DFT results

Q: What does PBEsol ΔSCF on r²SCAN+rVV10 geometries give for a C atom (in C12H30N4W; bonded to 3 H and N; one of 4 alike) of reacted W(NtBu)2(NMe2)2 (split into C10H24N3W (on N and Ta) and C2H6N (on Ta)) on clean c-TaN(100) with a distorted structure (adsorbate coverage of 0.65 per nm²) (remark: not checked against measurements; the thin slab distorts; the surface is metastable, as it has a lower form; the slab is probably too thin, so it may be 0.4 eV off; other products may be lower)?
A: The core-level C 1s binding-energy shift (relative to C bonded to 3 H and N in gaseous W(NtBu)2(NMe2)2, after adding the adsorbate-free surface's work function) is -1.62 eV.

Q: What does r²SCAN ΔSCF on r²SCAN+rVV10 geometries give for a C atom (in C6H14N; bonded to H, N and 2 C; C-N 1.47 Å, C-C 1.53 to 1.54 Å) of the adsorbed product of the step SiH3* → SiH2* + H* (earlier: SiH3(NiPr2) dissociates at its bond to NiPr2) on bare anatase TiO2(101) (coverage 0.86 per nm²) (remark: not checked against measurements; the product may have lower forms)?
A: The core-level C 1s binding-energy shift (relative to C bonded to H, N and 2 C in gaseous SiH3(NiPr2)) is -0.59 eV, the initial-state part of the C 1s shift (relative to C bonded to H, N and 2 C in gaseous SiH3(NiPr2)) is 0.82 eV and the final-state (screening) part of the C 1s shift (relative to C bonded to H, N and 2 C in gaseous SiH3(NiPr2)) is -1.41 eV.

Q: What does HSE06 ΔSCF give for a C atom (bonded to 1 C at 1.52 Å and 3 Si at 1.95 Å; 1.5 Å from the defect's centre; 1.3 Å into the 4H-SiC from the interface at the Si face (0001) of 4H-SiC) at a regular C-C bond with added NH (charge +1; spin moment 1 μB; 0.1 Å into the 4H-SiC from the interface at the Si face (0001) of 4H-SiC) in a stack of SiO2 on the polar planes of SiC (4H polytype, model 4) (remark: atoms' shifts narrowly missed their lab check; one small model of the interface; the mean of any spin-split line; a bond of the stack has broken; the named bond stays whole, and another breaks)?
A: The C 1s XPS peak shift toward higher binding energy relative to the mean line inside defect-free 4H-SiC is 1.75 eV.

Task: estimate the PBEsol ΔSCF on r²SCAN+rVV10 geometries result for a C atom (bonded to 3 H and N; C-N 1.45 Å; one of 6 alike) of intact adsorbed Hf(NMe2)4 on AlN(0001) with 3/4 ML of F (1 ML = one per top-layer Al atom) (adsorbate coverage of 1.00 per nm²) (remark: not checked against measurements; the slab has an unscreened polarization field; partly dissociated, with a bond stretched by over 18%; a bond of the surface opens).
Answer: core-level shift of C 1s, referenced to C bonded to 3 H and N in isolated Hf(NMe2)4, mean of 8 such atoms 0.40 eV